Simulation summary

According to DFT-r2SCAN, La4Si4O13 [P-1] has a calculated direct band gap of 4.17 eV.
According to DFT-HSE06, AgInGeS4 [I-4, tetragonal] has a calculated direct band gap of 2.17 eV.
At the DFT-r2SCAN level, Sc3Ti3C5 [Cm, monoclinic] (remark: the magnetic order is undecided) shows a net spin moment of 0.09 Bohr magnetons per atom.
According to DFT-r2SCAN, MgSnO2(OH)2 [C2/m, monoclinic] has a volumetric mass density of 4.32 g/cc, a ΔE vs. competing phases of 23 meV per atom and a cohesive energy of the solid of 4.49 eV per atom.
At the DFT-r2SCAN level, the (210) surface of Nb4BS4 [I4/mcm] shows a surface energy γ of 0.01 J/m^2.
According to DFT-r2SCAN, Na2Pt2CuAg [C2/m, monoclinic] has a bulk modulus B0 of 94 GPa.
According to r²SCAN+rVV10, the Tl3ScIn2Se6 (110) surface [I4/mcm, tetragonal] (remark: may be polar) has a surface energy γ of 0.61 J/m^2.
According to DFT-r2SCAN, the Co4Sc3Cr2V3O16 (001) surface [P21, monoclinic] has a surface energy γ of 1.30 J/m^2.
According to DFT-HSE06, CaAu2HfO4 [P2/m, monoclinic] has a calculated direct band gap of 3.10 eV and a calculated band gap with SOC of 2.82 eV.
At the r²SCAN+rVV10 level, InSb3O6(PO4)2 [R-3m] shows an elastic shear modulus of 62 GPa and an elastic modulus (E) of 161 GPa.
According to DFT-r2SCAN, Ti6Ta3Au4C6 [R3m, rhombohedral] has an E_f of -0.75 eV per atom.
According to r²SCANh, PbLa7GaAl7O24 [P1, triclinic] has a calculated E_gap of 1.71 eV.